compound  symmetry  case  functional  result
Au₃Cu₂  P-3m1, No. 164  +1.2% uniaxial strain along [11-20]  HSE06 hybrid DFT  average DOS within approximately ±0.2 eV of the Fermi level 0.234 states/eV per atom
Ag₄Zn₃  I4/mmm, No. 139  -  DFT (PBEsol)  average DOS within approximately ±0.2 eV of the Fermi level 0.239 states/eV per atom
Pb₂HgSeTe₂  Imm2, No. 44  -  vdW-DF-cx  average DOS within approximately ±0.2 eV of the Fermi level 0.277 states/eV per atom
PdAu₂  C2/m, No. 12  -3.6% uniaxial strain along [010]  TM  average DOS within approximately ±0.2 eV of the Fermi level 0.365 states/eV per atom
D022 NbAl₃  -  +0.75% shear strain between [100] and [001]  DFT-LDA  average DOS within approximately ±0.2 eV of the Fermi level 0.160 states/eV per atom; mean Fermi velocity ⟨v_F⟩ 2.949 10⁵ m/s; total energy per atom referenced to zero strain 0.302 meV/atom; shearing stress 0.845 GPa
V₂Al  I4/mcm, No. 140  -  DFT-LDA  average DOS within approximately ±0.2 eV of the Fermi level 1.146 states/eV per atom; largest local spin magnetic moment μ_spin 0.000 μB
WRu₃  Imm2, No. 44  -4.5% uniaxial strain along [001], other dimensions held  DFT (PBEsol)  average DOS within approximately ±0.2 eV of the Fermi level 0.752 states/eV per atom; mean Fermi velocity ⟨v_F⟩ 5.124 10⁵ m/s; total energy per atom referenced to zero strain 57.49 meV/atom; uniaxial stress σ (positive in tension) -30.81 GPa
NbWB₂  Amm2, No. 38  -  DFT-LDA  average DOS within approximately ±0.2 eV of the Fermi level 0.373 states/eV per atom
WMoIrCu  Pmm2  -  SCAN  average DOS within approximately ±0.2 eV of the Fermi level 0.636 states/eV per atom; mean Fermi velocity ⟨v_F⟩ 4.188 10⁵ m/s
rock-salt InTe  -  -  rMGGAC  average DOS within approximately ±0.2 eV of the Fermi level 0.494 states/eV per atom; mean Fermi velocity ⟨v_F⟩ 8.654 10⁵ m/s
Re₅Si  Cmmm, No. 65  -  HSE06 hybrid DFT  average DOS within approximately ±0.2 eV of the Fermi level 0.693 states/eV per atom
BaYCu₂Ga₂  P-3m1, No. 164  -  AM05  average DOS within approximately ±0.2 eV of the Fermi level 0.690 states/eV per atom
Ta₃Mo₅  Imm2, No. 44  at 4 GPa  r2SCAN meta-GGA  average DOS within approximately ±0.2 eV of the Fermi level 0.466 states/eV per atom
IrNi₃  C2/m, No. 12  -  DFT (PBEsol)  average DOS within approximately ±0.2 eV of the Fermi level 1.556 states/eV per atom; mean Fermi velocity ⟨v_F⟩ 2.142 10⁵ m/s; spin polarization around the Fermi energy -14.73 %; largest local spin magnetic moment μ_spin 0.534 μB
PtAgCu₂Al₆  P3m1, No. 156  -  r2SCAN meta-GGA  average DOS within approximately ±0.2 eV of the Fermi level 0.269 states/eV per atom
KScNb2O6  I-42m  -  vdW-DF-C09  average DOS within approximately ±0.2 eV of the Fermi level 0.601 states/eV per atom
PtMo₂Se₄Te₂  P-6m2, No. 187  -  DFT-LDA  average DOS within approximately ±0.2 eV of the Fermi level 0.253 states/eV per atom
HfMoS₃Te  P3m1, No. 156  -  MS-PBEl  average DOS within approximately ±0.2 eV of the Fermi level 0.420 states/eV per atom
TiHfIn  P4/nmm, No. 129  -  DFT (PBEsol)  average DOS within approximately ±0.2 eV of the Fermi level 0.987 states/eV per atom
WC-type RuB  -  at 4.5 GPa  DFT (PBEsol)  average DOS within approximately ±0.2 eV of the Fermi level 0.263 states/eV per atom; mean Fermi velocity ⟨v_F⟩ 6.846 10⁵ m/s
CuBi  Pmma, No. 51  -  DFT-LDA  average DOS within approximately ±0.2 eV of the Fermi level 0.336 states/eV per atom
AgSn₂InTe₄  P2/m, No. 10  -  r2SCAN meta-GGA  average DOS within approximately ±0.2 eV of the Fermi level 0.393 states/eV per atom
Fe2Pt5Ni3  C2/m  -  r2SCAN meta-GGA  average DOS within approximately ±0.2 eV of the Fermi level 0.723 states/eV per atom; spin polarization around the Fermi energy -53.68 %; largest local spin magnetic moment μ_spin 3.245 μB
MoRu2Al6  Fmmm  -0.5% biaxial strain in the (001) plane  r2SCAN meta-GGA  average DOS within approximately ±0.2 eV of the Fermi level 0.650 states/eV per atom; total energy per atom referenced to zero strain 0.710 meV/atom; average in-plane stress (tensile positive) -1.566 GPa
NiNb₂S₄Se₂  C2/m, No. 12  -  DFT-LDA  average DOS within approximately ±0.2 eV of the Fermi level 0.195 states/eV per atom
LaCu₅  F-43m, No. 216  -  r²SCAN-L  average DOS within approximately ±0.2 eV of the Fermi level 0.530 states/eV per atom
ZnGaSnBi₃  Imm2, No. 44  +6.75% shear strain between [001] and [100]  DFT (PBEsol)  average DOS within approximately ±0.2 eV of the Fermi level 0.157 states/eV per atom; total energy per atom referenced to zero strain 10.61 meV/atom; shearing stress 1.495 GPa
NbS2  R-3m  +1.2% biaxial strain in the (0001) plane  rev-vdW-DF2  average DOS within approximately ±0.2 eV of the Fermi level 0.675 states/eV per atom; mean Fermi velocity ⟨v_F⟩ 4.045 10⁵ m/s
Hf₃Ga₃Al₂  Pmmm, No. 47  -  HSE06 hybrid DFT  average DOS within approximately ±0.2 eV of the Fermi level 0.356 states/eV per atom; VRH shear modulus G 76.64 GPa; Young's modulus (Voigt–Reuss–Hill average) 186.9 GPa; Poisson's ratio (Voigt–Reuss–Hill average) 0.220; aggregate compressional wave velocity V_P 4.792 km s⁻¹; speed of sound (shear waves, polycrystal) 2.872 km s⁻¹
ε-W₂C  -  +2% biaxial strain in the (11-20) plane  AM05  average DOS within approximately ±0.2 eV of the Fermi level 0.591 states/eV per atom; total energy per atom referenced to zero strain 18.55 meV/atom; average in-plane stress (tensile positive) 11.81 GPa
Ti4AgAl5  P4/mmm  -  OFR2  average DOS within approximately ±0.2 eV of the Fermi level 0.695 states/eV per atom
Sc₃TaCo₄  P4/mmm, No. 123  -1% biaxial strain in the (001) plane  TPSS  average DOS within approximately ±0.2 eV of the Fermi level 0.826 states/eV per atom